| crystal | case | method | remark | lower bound on the orders of magnitude by which uptake is faster on Mo(110) than on SiO2 at 150 °C | lower bound on the orders of magnitude by which uptake is faster on Mo(110) than on SiO2 at 250 °C | log10(uptake rate on Mo(110) / uptake rate on SiO2) at 150 °C, upper limit | log10(uptake rate on Mo(110) / uptake rate on SiO2) at 250 °C, upper limit |
|---|---|---|---|---|---|---|---|
| bare Mo(110) versus amorphous SiO2 with 4.1 OH per nm² | initial uptake of Mo(CO)6 after the inhibitor CF3COOH (100 Pa; a full layer wherever it stays), precursor at 10 Pa | transition-state theory on r2SCAN+rVV10 (no better than guessing on published processes) | this method missed its lab check on sticking probabilities; first steps on ideal surfaces, not a film's selectivity; one patch of a glass that a learned potential made; the limits are for a further step that takes 1 s or no time; the slab has a lower form; this approach missed its lab check on selectivity; uptake on Mo(110) is rough | -8.9 | -10.0 | -4.4 | -4.2 |